DFT results

BiCa₈Sb₅ (I4̄), Al-for-Sb substitution (site 1 of 2), 1 out of 10 | AM05 | energy of substitution 2.10 eV
C15 Co₂Ti, La-for-Ti substitution, 1 out of 8 | PET-OMat-S (machine-learned potential) | energy of substitution 1.65 eV
FeRh3Al2 (P4/mmm), Mn substituting for Fe, 1 in 4 | HSE06 | energy of substitution -0.64 eV
tialite (dialuminium titanium pentaoxide), Cd-for-Al substitution, 1 out of 12 | LDA (remark: doubtful: it includes the strain energy of another functional's geometry) | energy of substitution 8.26 eV
chalcopyrite silver aluminum disulfide (I4̄2d), Cd-for-Ag substitution, 1 out of 8 | PET-OMAD-S (machine-learned potential) | energy of substitution -0.02 eV
Ge₂HfTaV₂ (P4mm), Sc-for-Hf substitution, 1 out of 4 | HSE06 | energy of substitution 0.00 eV
B1 cadmium(II) sulfide, Cr-for-Cd substitution, 1 out of 27 | r2SCAN+rVV10 (remark: doubtful) | energy of substitution -0.32 eV
Cu₅PdY₆ (Cmmm), Mn-for-Cu substitution (site 2 of 3), 1 out of 15 | BEEF-vdW (remark: doubtful: it includes the strain energy of another functional's geometry) | energy of substitution 1.03 eV
La₃Ru₂Zn₉ (C2/m), Sr-for-La substitution (17-fold site), 1 out of 6 | BEEF-vdW (remark: doubtful: it includes the strain energy of another functional's geometry) | energy of substitution 0.89 eV
CdZn4Se2Te3 (Cm), P substituting for Te (next to 3 Cd and 1 Zn), 1 in 9 | GGA-PBEsol | energy of substitution 0.84 eV
CNiPtY₂ (P4/mmm), Au-for-Ni substitution, 1 out of 6 | HSE06 | energy of substitution 0.89 eV
Cu₈HfIn₃ (Cm), Sn-for-In substitution (next to 12 Cu, 3 Hf and 1 In), 1 out of 9 | r²SCAN | energy of substitution 0.46 eV